ZrO2 with the monoclinic P21/c structure, La acceptors on 6.25% of the cation sublattice, O-site vacancies (1.56%) providing charge compensation (epitaxially strained to the (111) plane of the polar phase at +1% biaxial strain, in its own lowest-energy orientation, single Zr30La2O63 SQS) was studied in LDA (remark: not checked against measurements), where its energy relative to the polar Pca21 film equals 28.2 meV per formula unit.

antipolar orthorhombic Pbca ZrO2 with a cerium cation fraction of 12.5% (epitaxially strained to the (001) plane of the polar phase at 0% biaxial strain, in its own lowest-energy orientation, single Zr28Ce4O64 SQS) was studied in r²SCAN (remark: not checked against measurements), where its energy relative to the polar Pca21 film equals 0.6 meV per formula unit.

Within r²SCAN, Hf0.5Zr0.5O2 with the monoclinic P21/c structure, Ba acceptors on 6.25% of the cation sublattice, O-site vacancies (3.12%) providing charge compensation (epitaxially strained to the (001) plane of the polar phase at -2% biaxial strain, in its own lowest-energy orientation, single Hf15Zr15Ba2O62 SQS) (remark: not checked against measurements) is found to have an energy relative to the polar Pca21 film of -20.0 meV per formula unit.

Within LDA, antipolar orthorhombic (Pbca) HfO2 with Be on 3.12% of the cation sites and compensating vacancies on 1.56% of the O sites (clamped to the polar phase's (001) plane at -2% biaxial strain, in its own lowest orientation, one quasi-random Hf31BeO63 cell) (remark: not checked against measurements) is found to have an energy relative to the polar Pca21 film of -38.8 meV per formula unit.

polar orthorhombic (Pca21) HfO2 with Sc on 6.25% of the cation sites and compensating vacancies on 1.56% of the O sites (epitaxially strained to the (001) plane of the polar phase at 0% biaxial strain, in its own lowest-energy orientation, single Hf30Sc2O63 SQS) was studied in HSE06 on r²SCAN+rVV10 geometries (remark: not checked against measurements), where its energy relative to the polar Pca21 film equals 0.0 meV per formula unit.

Within r²SCAN, monoclinic (P21/c) ZrO2 with Ti on 12.5% of the cation sites (clamped to the polar phase's (001) plane at 0% biaxial strain, in its own lowest orientation, one quasi-random Zr28Ti4O64 cell) (remark: not checked against measurements) is found to have an energy relative to the polar Pca21 film of -38.0 meV per formula unit.

Within r²SCAN, La-doped, O-deficient tetragonal HfO2 (P42/nmc) with La on 6.25% of cation sites and compensating vacancies on 1.56% of O sites (epitaxially strained to the (111) plane of the polar phase at +1% biaxial strain, in its own lowest-energy orientation, single Hf30La2O63 SQS) (remark: the same calculation in r2SCAN+rVV10 missed its lab check; the tetragonal cell is distorted, and is tetragonal only on average) is found to have an energy relative to the polar Pca21 film of 25.3 meV per formula unit.

Within r²SCAN, Sn-doped tetragonal ZrO2 (P42/nmc) with 6.25% of the cation sites substituted (epitaxially strained to the (001) plane of the polar phase at 0% biaxial strain, in its own lowest-energy orientation, single Zr30Sn2O64 SQS) (remark: the same calculation in r2SCAN+rVV10 missed its lab check) is found to have an energy relative to the polar Pca21 film of 29.9 meV per formula unit.

polar orthorhombic (Pca21) Hf0.5Zr0.5O2 with Lu on 6.25% of the cation sites and compensating vacancies on 1.56% of the O sites (epitaxially strained to the (111) plane of the polar phase at +2% biaxial strain, in its own lowest-energy orientation, single Hf15Zr15Lu2O63 SQS) was studied in LDA (remark: not checked against measurements), where its energy relative to the polar Pca21 film equals 0.0 meV per formula unit.